First-principles data

Hf$_2$Mo$_2$C$_3$ (#12), (110) surface, t$_{film}$ = 9.0 Å; rev-vdW-DF2; density of states within about 0.2 eV of the Fermi level 0.485 states/eV per atom
HfNi$_7$As$_2$ (#139); r²SCAN+SOC; density of states within about 0.2 eV of the Fermi level 0.494 states/eV per atom
LaPtAuGa$_2$ (#129), (110) surface, t$_{film}$ = 8.7 Å; WC (remark: doubtful); density of states within about 0.2 eV of the Fermi level 0.640 states/eV per atom
CaIrIn$_4$ (#51), (001) surface, t$_{film}$ = 7.4 Å; r²SCAN; density of states within about 0.2 eV of the Fermi level 0.872 states/eV per atom
Ta5Nb2, (101) film, about 10 Å thick ({710} on the underlying cubic axes), with V for the outermost Ta; HSE; density of states within about 0.2 eV of the Fermi level 0.788 states/eV per atom
ZrBi (P4/nmm), (001) surface, 12.5 Å film; GGA-PBEsol; density of states within about 0.2 eV of the Fermi level 0.637 states/eV per atom
Ag$_4$Zn$_5$, (100)-cut slab, around 8 Å thick, {110} surface in the parent cubic setting; GGA-PBEsol; density of states within about 0.2 eV of the Fermi level 0.341 states/eV per atom
RhCo (I41/amd), (110) surface, 9.0 Å film; DFT-LDA; density of states within about 0.2 eV of the Fermi level 1.889 states/eV per atom; spin polarisation near the Fermi level -12.42 %; largest spin moment on one atom 1.833 μB
La$_2$Zr$_3$Zn$_2$ (#160); vdW-DF-cx; density of states within about 0.2 eV of the Fermi level 0.798 states/eV per atom
Ca$_3$Pt$_4$Ga$_2$ (#12), (001) surface, t$_{film}$ = 16.9 Å; r²SCAN (remark: doubtful); density of states within about 0.2 eV of the Fermi level 0.422 states/eV per atom
Ni$_6$BSn$_2$ (#225), (111) surface, t$_{film}$ = 17.4 Å; r²SCAN; density of states within about 0.2 eV of the Fermi level 0.647 states/eV per atom
Zr5In (Cmmm), (010) surface, 20.4 Å film; HSE; density of states within about 0.2 eV of the Fermi level 1.091 states/eV per atom
MnAu$_8$Cu$_2$, (110)-cut slab, thickness ≈ 8 Å, indices referred to the ordered cell, Pd substituted for the outermost Au; WC; density of states within about 0.2 eV of the Fermi level 0.288 states/eV per atom; largest spin moment on one atom 4.115 μB
La$_4$YSn$_3$ (#140), (101) surface, t$_{film}$ = 13.9 Å; vdW-DF; density of states within about 0.2 eV of the Fermi level 1.221 states/eV per atom
Ta$_5$W$_4$Pt (#123); HSE; density of states within about 0.2 eV of the Fermi level 0.519 states/eV per atom
WRh$_2$Cu (#139), (100) surface, t$_{film}$ = 9.6 Å; r²SCAN+SOC; density of states within about 0.2 eV of the Fermi level 0.801 states/eV per atom